Relaxed structures from a DFT study of Sb on Si's site at the Frank partial of vacancy type in Si (Fd-3m)

They can include metastable forms and reference structures, such as a clean host or a free molecule. Learned potentials proposed many of the starting structures, and made any amorphous part.

The defect in the dipole's cell (SbSi615, charge +1), relaxed in r2SCAN:
616
Lattice="21.269 -20.057 -2.2998 19.0102 20.057 1.6686 0 0 15.3992" pbc="T T T"
Si 31.876 -7.056 -0.557
Si 34.051 -6.051 -0.59
Si 34.06 -3.656 -0.616
Sb 29.547 -3.083 -0.6
Si 36.293 -2.787 -0.624
Si 22.997 -13.391 -0.362
Si 23.02 -11.042 -0.365
Si 29.718 -10.599 -0.447
Si 25.248 -10.181 -0.394
Si 25.261 -7.827 -0.392
Si 20.732 -7.299 -0.357
Si 27.461 -6.867 -0.429
Si 20.717 -4.993 -0.351
Si 27.311 -4.519 -0.404
Si 22.915 -4.213 -0.359
Si 18.589 -1.136 -0.365
Si 18.444 -17.277 -0.341
Si 20.717 -16.526 -0.348
Si 20.742 -14.176 -0.342
Si 16.191 -13.319 -0.305
Si 16.2 -10.958 -0.296
Si 18.481 -10.341 -0.33
Si 18.493 -8.023 -0.337
Si 14.017 -6.884 -0.295
Si 14.031 -4.55 -0.33
Si 16.336 -4.171 -0.344
Si 22.742 -1.934 -0.289
Si 11.76 -9.718 -0.197
Si 11.728 -7.33 -0.165
Si 24.848 -1.11 -0.212
Si 7.361 -6.056 -0.087
Si 24.813 1.156 -0.113
Si 7.394 -3.637 -0.045
Si 9.663 -2.888 -0.049
Si 2.825 -0.382 0.041
Si 27.087 1.4 0.048
Si 7.314 0.438 0.129
Si 9.549 -0.35 0.24
Si 30.758 0.417 1.113
Si 32.979 -0.417 1.19
Si 32.954 -2.859 1.32
Si 13.175 -1.369 1.276
Si 39.711 -0.38 1.301
Si 37.465 0.396 1.277
Si 30.736 -6.364 1.384
Si 15.453 -1.138 1.434
Si 30.63 2.94 1.378
Si 32.902 3.666 1.365
Si 32.927 6.082 1.405
Si 26.373 -13.26 1.538
Si 26.397 -10.884 1.528
Si 28.582 -9.892 1.489
Si 28.613 -7.504 1.493
Si 24.114 -7.146 1.545
Si 30.821 -3.948 1.466
Si 15.426 1.127 1.531
Si 28.553 7.351 1.483
Si 28.523 9.739 1.515
Si 21.867 -17.288 1.574
Si 24.125 -16.49 1.568
Si 17.322 -14.124 1.612
Si 24.144 -14.128 1.561
Si 19.598 -13.424 1.588
Si 19.621 -11.086 1.59
Si 21.874 -10.32 1.565
Si 15.109 -10.097 1.637
Si 21.887 -7.988 1.565
Si 15.104 -7.752 1.625
Si 17.394 -7.244 1.592
Si 17.411 -4.946 1.582
Si 24.083 -4.82 1.568
Si 19.627 -4.227 1.578
Si 26.258 -3.858 1.578
Si 12.964 -3.657 1.594
Si 19.6 -1.921 1.57
Si 21.741 -1.148 1.634
Si 17.533 1.949 1.607
Si 26.247 4.573 1.649
Si 26.264 6.906 1.613
Si 21.803 10.357 1.648
Si 24.084 10.978 1.614
Si 24.098 13.34 1.623
Si 12.836 -10.647 1.71
Si 26.054 -1.566 1.716
Si 21.686 1.152 1.685
Si 17.357 4.228 1.679
Si 23.942 4.189 1.663
Si 12.775 4.42 1.738
Si 19.556 5.006 1.67
Si 19.548 7.312 1.676
Si 14.994 7.806 1.714
Si 21.787 8.039 1.655
Si 15.028 10.166 1.714
Si 17.256 11.042 1.685
Si 17.287 13.394 1.681
Si 19.542 14.186 1.66
Si 19.571 16.536 1.666
Si 21.843 17.291 1.659
Si 8.415 -7 1.822
Si 10.658 -6.372 1.785
Si 10.661 -3.953 1.834
Si 23.825 1.92 1.793
Si 12.805 6.798 1.753
Si 10.569 10.593 1.767
Si 3.981 -3.553 1.908
Si 6.251 -2.804 1.897
Si 3.998 2.8 1.942
Si 10.694 3.144 1.932
Si 6.233 3.659 1.934
Si 6.243 6.054 1.909
Si 8.421 7.053 1.877
Si 6.199 -0.39 2.028
Si 27.673 0.135 2.021
Si 3.963 0.406 1.978
Si 10.566 0.679 2.221
Si 29.711 -0.659 2.942
Si 12.603 -0.12 3.144
Si 34.094 0.408 3.144
Si 34.074 -3.655 3.25
Si 36.302 -2.787 3.231
Si 36.329 -0.394 3.191
Si 31.878 -7.07 3.312
Si 34.05 -6.051 3.263
Si 29.582 -3.129 3.277
Si 34.038 2.822 3.272
Si 36.308 3.569 3.26
Si 29.62 3.982 3.342
Si 31.87 7.021 3.347
Si 29.719 -10.603 3.408
Si 27.475 -6.8 3.425
Si 27.506 -4.423 3.443
Si 16.448 -1.902 3.38
Si 29.625 6.399 3.385
Si 18.446 -17.276 3.509
Si 20.719 -16.523 3.502
Si 20.744 -14.173 3.508
Si 23 -13.385 3.489
Si 16.187 -13.323 3.545
Si 23.027 -11.033 3.485
Si 18.479 -10.344 3.521
Si 25.256 -10.163 3.457
Si 18.491 -8.026 3.514
Si 25.284 -7.803 3.46
Si 20.73 -7.301 3.495
Si 20.71 -4.995 3.504
Si 14.031 -4.549 3.52
Si 16.336 -4.171 3.507
Si 22.905 -4.216 3.504
Si 18.589 -1.136 3.486
Si 18.536 1.164 3.536
Si 14.218 1.583 3.451
Si 25.176 7.772 3.543
Si 25.174 10.116 3.531
Si 27.447 10.668 3.458
Si 16.198 -10.961 3.554
Si 14.017 -6.883 3.555
Si 22.743 -1.935 3.563
Si 24.85 -1.113 3.641
Si 20.677 1.937 3.601
Si 27.317 3.677 3.573
Si 13.973 3.868 3.639
Si 20.649 4.242 3.592
Si 16.162 4.82 3.614
Si 22.866 4.963 3.587
Si 16.161 7.147 3.631
Si 22.887 7.26 3.577
Si 18.387 7.995 3.605
Si 18.407 10.327 3.605
Si 13.888 10.884 3.645
Si 20.66 11.098 3.579
Si 13.919 13.261 3.635
Si 20.687 13.436 3.581
Si 16.145 14.136 3.609
Si 22.963 14.14 3.556
Si 16.166 16.499 3.601
Si 18.422 17.3 3.594
Si 11.76 -9.717 3.652
Si 11.728 -7.33 3.684
Si 24.827 1.153 3.734
Si 11.669 7.491 3.69
Si 11.709 9.881 3.687
Si 7.361 -6.055 3.763
Si 7.394 -3.637 3.805
Si 9.662 -2.888 3.8
Si 9.55 3.891 3.85
Si 9.563 6.322 3.801
Si 2.825 -0.382 3.891
Si 0.579 0.393 3.866
Si 27.105 1.387 3.888
Si 7.369 2.874 3.862
Si 7.314 0.438 3.978
Si 9.549 -0.349 4.09
Si 30.737 0.366 4.925
Si 32.972 -0.425 5.037
Si 13.175 -1.369 5.127
Si 37.466 0.397 5.127
Si 30.723 -6.322 5.223
Si 30.742 -3.888 5.188
Si 32.921 -2.862 5.159
Si 39.711 -0.38 5.151
Si 30.623 2.908 5.216
Si 32.892 3.655 5.213
Si 28.579 -9.882 5.336
Si 28.617 -7.492 5.333
Si 15.453 -1.139 5.284
Si 32.923 6.074 5.254
Si 28.553 7.353 5.334
Si 21.868 -17.287 5.424
Si 24.126 -16.489 5.417
Si 24.145 -14.126 5.41
Si 19.599 -13.423 5.437
Si 26.373 -13.257 5.387
Si 19.623 -11.084 5.44
Si 26.399 -10.881 5.376
Si 21.877 -10.316 5.414
Si 21.893 -7.984 5.414
Si 17.392 -7.244 5.442
Si 24.119 -7.138 5.391
Si 17.408 -4.946 5.434
Si 24.116 -4.811 5.407
Si 19.624 -4.227 5.431
Si 26.305 -3.856 5.387
Si 12.963 -3.657 5.443
Si 19.6 -1.921 5.42
Si 15.426 1.127 5.381
Si 28.522 9.74 5.365
Si 17.322 -14.124 5.461
Si 15.108 -10.097 5.487
Si 15.104 -7.753 5.475
Si 21.742 -1.148 5.484
Si 21.691 1.152 5.533
Si 17.532 1.95 5.456
Si 17.356 4.228 5.529
Si 23.943 4.187 5.512
Si 26.247 4.569 5.496
Si 19.556 5.006 5.52
Si 26.265 6.903 5.461
Si 19.548 7.312 5.525
Si 21.786 8.039 5.505
Si 21.803 10.357 5.498
Si 17.256 11.042 5.535
Si 24.083 10.979 5.463
Si 24.098 13.341 5.472
Si 17.288 13.394 5.531
Si 19.542 14.186 5.51
Si 19.571 16.536 5.516
Si 21.843 17.291 5.508
Si 12.835 -10.648 5.559
Si 10.658 -6.372 5.634
Si 26.065 -1.569 5.567
Si 23.832 1.917 5.638
Si 12.774 4.421 5.588
Si 12.804 6.799 5.603
Si 14.994 7.807 5.563
Si 15.028 10.166 5.565
Si 10.573 10.585 5.623
Si 8.414 -6.999 5.671
Si 10.66 -3.953 5.684
Si 6.252 -2.804 5.747
Si 8.422 7.05 5.729
Si 3.982 -3.553 5.758
Si 3.963 0.406 5.827
Si 3.999 2.799 5.793
Si 10.694 3.145 5.782
Si 6.234 3.658 5.784
Si 6.243 6.052 5.76
Si 6.199 -0.39 5.878
Si 27.679 0.136 5.869
Si 10.566 0.679 6.071
Si 29.716 -0.666 6.789
Si 36.326 -0.394 7.038
Si 12.603 -0.12 6.994
Si 34.09 0.406 6.986
Si 31.868 -7.054 7.144
Si 34.044 -6.048 7.11
Si 34.059 -3.652 7.084
Si 29.586 -3.133 7.088
Si 36.292 -2.787 7.075
Si 34.036 2.82 7.119
Si 36.306 3.569 7.108
Si 16.449 -1.902 7.23
Si 29.621 3.973 7.18
Si 29.625 6.393 7.232
Si 31.869 7.02 7.195
Si 23.001 -13.384 7.338
Si 23.029 -11.032 7.334
Si 29.718 -10.597 7.254
Si 25.257 -10.159 7.306
Si 25.289 -7.8 7.306
Si 20.732 -7.299 7.343
Si 27.479 -6.793 7.267
Si 20.723 -4.992 7.349
Si 27.509 -4.415 7.283
Si 22.923 -4.214 7.341
Si 18.59 -1.136 7.336
Si 14.218 1.583 7.301
Si 27.446 10.67 7.307
Si 18.447 -17.276 7.357
Si 20.72 -16.523 7.351
Si 20.745 -14.173 7.357
Si 16.188 -13.322 7.394
Si 16.199 -10.96 7.403
Si 18.481 -10.342 7.37
Si 18.494 -8.024 7.363
Si 14.016 -6.883 7.405
Si 14.029 -4.549 7.37
Si 16.333 -4.171 7.356
Si 22.748 -1.935 7.412
Si 18.536 1.164 7.385
Si 20.676 1.937 7.447
Si 27.318 3.677 7.421
Si 20.648 4.243 7.441
Si 22.866 4.962 7.436
Si 22.887 7.26 7.426
Si 25.175 7.773 7.39
Si 25.174 10.117 7.379
Si 20.66 11.098 7.428
Si 20.688 13.436 7.43
Si 22.964 14.14 7.406
Si 18.426 17.3 7.445
Si 11.76 -9.717 7.501
Si 11.728 -7.33 7.534
Si 24.856 -1.113 7.487
Si 13.974 3.868 7.488
Si 16.162 4.82 7.464
Si 16.161 7.147 7.48
Si 11.67 7.488 7.543
Si 18.387 7.995 7.455
Si 11.711 9.876 7.541
Si 18.407 10.327 7.454
Si 13.888 10.884 7.496
Si 13.919 13.261 7.486
Si 16.145 14.136 7.46
Si 16.171 16.499 7.455
Si 7.361 -6.055 7.613
Si 24.829 1.153 7.583
Si 7.394 -3.637 7.655
Si 9.662 -2.888 7.651
Si 2.826 -0.382 7.74
Si 0.581 0.393 7.715
Si 27.107 1.389 7.734
Si 7.369 2.873 7.713
Si 9.55 3.89 7.701
Si 9.563 6.321 7.652
Si 7.314 0.437 7.829
Si 9.549 -0.35 7.94
Si 30.741 0.369 8.764
Si 32.974 -0.424 8.884
Si 30.742 -3.887 9.002
Si 32.921 -2.862 9.002
Si 13.175 -1.369 8.976
Si 39.713 -0.379 8.999
Si 37.468 0.397 8.972
Si 30.723 -6.32 9.066
Si 15.453 -1.138 9.133
Si 30.624 2.91 9.061
Si 32.893 3.657 9.06
Si 32.924 6.075 9.103
Si 26.373 -13.256 9.236
Si 26.399 -10.88 9.224
Si 28.579 -9.881 9.184
Si 28.617 -7.49 9.177
Si 24.121 -7.137 9.237
Si 26.307 -3.855 9.23
Si 15.426 1.127 9.231
Si 28.553 7.354 9.179
Si 28.522 9.74 9.213
Si 21.867 -17.287 9.273
Si 24.125 -16.489 9.267
Si 17.323 -14.122 9.31
Si 24.145 -14.126 9.259
Si 19.6 -13.422 9.287
Si 19.624 -11.083 9.289
Si 21.878 -10.315 9.263
Si 15.109 -10.096 9.336
Si 21.894 -7.983 9.263
Si 15.104 -7.752 9.324
Si 17.393 -7.243 9.29
Si 17.409 -4.946 9.28
Si 24.117 -4.81 9.255
Si 19.625 -4.226 9.273
Si 12.963 -3.657 9.294
Si 19.603 -1.921 9.27
Si 21.746 -1.148 9.333
Si 17.533 1.95 9.306
Si 26.246 4.574 9.341
Si 26.264 6.907 9.309
Si 21.803 10.357 9.348
Si 24.084 10.978 9.313
Si 24.098 13.34 9.322
Si 12.836 -10.647 9.408
Si 26.068 -1.568 9.417
Si 21.687 1.152 9.38
Si 17.356 4.228 9.379
Si 23.942 4.188 9.361
Si 12.775 4.419 9.439
Si 19.556 5.006 9.37
Si 19.548 7.312 9.375
Si 14.995 7.806 9.414
Si 21.787 8.039 9.354
Si 15.03 10.165 9.414
Si 17.257 11.041 9.385
Si 17.289 13.393 9.38
Si 19.543 14.186 9.36
Si 19.575 16.536 9.366
Si 21.846 17.291 9.358
Si 8.415 -7 9.521
Si 10.658 -6.372 9.484
Si 10.66 -3.953 9.534
Si 23.827 1.918 9.482
Si 12.806 6.795 9.454
Si 10.569 10.597 9.468
Si 3.982 -3.554 9.609
Si 6.252 -2.804 9.597
Si 3.999 2.8 9.642
Si 10.694 3.143 9.632
Si 6.234 3.66 9.634
Si 6.244 6.054 9.609
Si 8.421 7.054 9.577
Si 6.199 -0.391 9.728
Si 27.678 0.142 9.717
Si 3.963 0.407 9.678
Si 10.566 0.679 9.921
Si 29.719 -0.653 10.63
Si 12.603 -0.121 10.844
Si 34.102 0.408 10.827
Si 34.075 -3.655 10.917
Si 29.582 -3.125 10.899
Si 36.303 -2.787 10.919
Si 36.334 -0.393 10.884
Si 31.875 -7.064 10.979
Si 34.049 -6.051 10.957
Si 34.041 2.823 10.965
Si 36.31 3.571 10.957
Si 29.62 3.985 11.02
Si 31.87 7.022 11.043
Si 29.718 -10.601 11.099
Si 27.476 -6.797 11.111
Si 27.509 -4.419 11.126
Si 16.448 -1.902 11.079
Si 29.625 6.401 11.079
Si 18.445 -17.276 11.207
Si 20.719 -16.523 11.201
Si 20.745 -14.173 11.207
Si 23 -13.384 11.187
Si 16.191 -13.319 11.244
Si 23.028 -11.032 11.183
Si 18.481 -10.341 11.219
Si 25.257 -10.161 11.154
Si 18.493 -8.024 11.212
Si 25.285 -7.801 11.153
Si 20.732 -7.299 11.191
Si 20.712 -4.993 11.195
Si 14.032 -4.549 11.219
Si 16.336 -4.171 11.205
Si 22.908 -4.214 11.179
Si 18.589 -1.136 11.184
Si 18.537 1.164 11.235
Si 14.219 1.582 11.152
Si 25.176 7.772 11.241
Si 25.174 10.116 11.23
Si 27.447 10.669 11.157
Si 16.2 -10.958 11.253
Si 14.017 -6.883 11.254
Si 22.751 -1.934 11.263
Si 24.862 -1.113 11.339
Si 20.678 1.937 11.297
Si 27.315 3.694 11.268
Si 13.974 3.868 11.339
Si 20.649 4.243 11.291
Si 16.162 4.82 11.314
Si 22.866 4.963 11.285
Si 16.161 7.147 11.331
Si 22.888 7.26 11.276
Si 18.387 7.995 11.305
Si 18.407 10.327 11.305
Si 13.888 10.884 11.343
Si 20.66 11.098 11.278
Si 13.918 13.261 11.329
Si 20.688 13.436 11.28
Si 16.145 14.136 11.307
Si 22.964 14.14 11.256
Si 16.172 16.499 11.296
Si 18.426 17.3 11.292
Si 11.76 -9.718 11.351
Si 11.728 -7.33 11.384
Si 24.817 1.154 11.429
Si 11.67 7.489 11.389
Si 11.71 9.879 11.382
Si 7.361 -6.056 11.463
Si 7.394 -3.637 11.505
Si 9.662 -2.888 11.501
Si 9.55 3.89 11.55
Si 9.563 6.321 11.5
Si 2.825 -0.382 11.59
Si 0.579 0.393 11.565
Si 27.09 1.409 11.567
Si 7.369 2.873 11.562
Si 7.314 0.438 11.678
Si 9.549 -0.35 11.79
Si 30.783 0.423 12.563
Si 30.819 -3.932 12.734
Si 32.992 -0.416 12.728
Si 32.958 -2.856 12.84
Si 13.175 -1.369 12.826
Si 37.465 0.397 12.825
Si 30.734 -6.351 12.91
Si 39.711 -0.38 12.851
Si 30.635 2.944 12.901
Si 32.905 3.667 12.908
Si 28.581 -9.888 13.032
Si 28.612 -7.498 13.019
Si 26.271 -3.852 13.05
Si 15.453 -1.139 12.983
Si 32.928 6.083 12.952
Si 28.553 7.351 13.031
Si 21.867 -17.287 13.123
Si 24.125 -16.49 13.116
Si 24.144 -14.127 13.109
Si 19.6 -13.423 13.137
Si 26.373 -13.259 13.085
Si 19.622 -11.084 13.139
Si 26.397 -10.883 13.073
Si 21.876 -10.318 13.112
Si 21.891 -7.985 13.112
Si 17.394 -7.243 13.14
Si 24.117 -7.141 13.085
Si 17.411 -4.946 13.131
Si 24.09 -4.813 13.095
Si 19.627 -4.226 13.126
Si 12.964 -3.657 13.143
Si 19.6 -1.921 13.118
Si 15.427 1.126 13.081
Si 28.522 9.739 13.064
Si 17.322 -14.122 13.161
Si 15.109 -10.096 13.186
Si 15.104 -7.752 13.174
Si 21.741 -1.147 13.181
Si 21.688 1.152 13.232
Si 17.534 1.949 13.156
Si 17.357 4.228 13.229
Si 23.942 4.19 13.211
Si 26.246 4.573 13.197
Si 19.556 5.006 13.22
Si 26.264 6.906 13.162
Si 19.549 7.312 13.225
Si 21.787 8.039 13.204
Si 21.803 10.357 13.198
Si 17.256 11.042 13.234
Si 24.084 10.978 13.163
Si 24.098 13.34 13.172
Si 17.288 13.394 13.23
Si 19.542 14.186 13.21
Si 19.571 16.536 13.216
Si 21.843 17.291 13.209
Si 12.836 -10.647 13.259
Si 10.658 -6.372 13.334
Si 26.071 -1.562 13.275
Si 23.828 1.92 13.335
Si 12.774 4.421 13.288
Si 12.805 6.799 13.303
Si 14.994 7.807 13.263
Si 15.029 10.166 13.263
Si 10.572 10.589 13.313
Si 8.415 -7 13.371
Si 10.661 -3.953 13.384
Si 6.251 -2.804 13.447
Si 8.422 7.052 13.426
Si 3.982 -3.554 13.458
Si 3.963 0.406 13.527
Si 3.999 2.799 13.492
Si 10.694 3.145 13.481
Si 6.233 3.659 13.483
Si 6.243 6.053 13.458
Si 6.199 -0.39 13.577
Si 27.647 0.189 13.554
Si 10.566 0.679 13.771
Si 29.732 -0.412 14.466
Si 36.328 -0.393 14.738
Si 12.603 -0.12 14.693
Si 34.094 0.41 14.688
Si 34.037 2.825 14.82
Si 36.308 3.57 14.808
Si 16.448 -1.902 14.929
Si 29.622 3.975 14.882
Si 29.625 6.396 14.931
Si 31.87 7.021 14.895
Si 14.219 1.582 15.001
Si 27.447 10.668 15.007
Si 18.536 1.164 15.085
Si 20.677 1.937 15.149
Si 27.316 3.685 15.125
Si 20.649 4.242 15.141
Si 22.866 4.962 15.136
Si 22.888 7.26 15.126
Si 25.176 7.772 15.093
Si 25.174 10.116 15.08
Si 20.66 11.098 15.128
Si 20.687 13.436 15.13
Si 22.963 14.14 15.105
Si 16.166 16.499 15.15
Si 18.422 17.3 15.144
Si 13.974 3.868 15.188
Si 16.162 4.82 15.164
Si 16.161 7.147 15.18
Si 11.669 7.491 15.241
Si 18.387 7.995 15.155
Si 11.709 9.881 15.235
Si 18.407 10.327 15.154
Si 13.887 10.884 15.194
Si 13.919 13.261 15.18
Si 16.144 14.136 15.158
Si 9.563 6.322 15.35
Si 0.579 0.393 15.415
Si 7.368 2.874 15.412
Si 9.549 3.891 15.4
